Calculated properties

CaBi2O4 in P42/mbc by HSE → theoretical band gap 3.75 eV